Computed values

Task: estimate the HSEsol result for CuAl in P6/mmm, no. 191 (-2.4% uniaxial strain along [1-100]).
Answer: softest optical mode frequency at q = 0 (negative if unstable) 58.62 1/cm

Q: What does DFT (r2SCAN) give for In<sub>3</sub>ZrHf<sub>2</sub>Mg<sub>6</sub> in C2/m, no. 12 (at 8 GPa)?
A: The softest optical mode frequency at q = 0 (negative if unstable) is 84.77 1/cm.

Task: estimate the DFT (r2SCAN) result for ordered Hg<sub>0.25</sub>Zn<sub>0.75</sub>S in R3m, no. 160.
Answer: softest optical mode frequency at q = 0 (negative if unstable) 27.82 1/cm, mean phonon thermal conductivity κ<sub>ph</sub> at a temperature of 300 K 2.727 W m⁻¹ K⁻¹, κ<sub>L</sub> (⊥ c, 300 K) 3.550 W m⁻¹ K⁻¹ and isotopically pure lattice thermal conductivity κ<sub>pure</sub> at room temperature, averaged over x, y and z 2.822 W m⁻¹ K⁻¹

Q: What does DFT (PBEsol) give for ZnAgYLa in F-43m, no. 216?
A: The softest optical mode frequency at q = 0 (negative if unstable) is 76.19 1/cm.

Task: estimate the DFT (r2SCAN) result for BaTeF<sub>6</sub> in C2/m, no. 12 (on the lattice of SrTeF6).
Answer: softest optical mode frequency at q = 0 (negative if unstable) -107.3 1/cm and directionally averaged long-wavelength refractive index 1.469

Q: What does MACE-MPA-0 (machine-learned potential) give for Sc2IrCu in Fm-3m?
A: The softest optical mode frequency at q = 0 (negative if unstable) is 80.77 1/cm.

Task: estimate the DFT (r2SCAN) result for Sn<sub>3</sub>Cd<sub>3</sub>S<sub>2</sub>Se<sub>4</sub> in P-3m1, no. 164.
Answer: softest optical mode frequency at q = 0 (negative if unstable) 36.49 1/cm

Task: estimate the hybrid DFT (HSE06) result for alpha-tantalum hemicarbide (+1.2% shear strain between [11-20] and [1-100]).
Answer: softest optical mode frequency at q = 0 (negative if unstable) 130.4 1/cm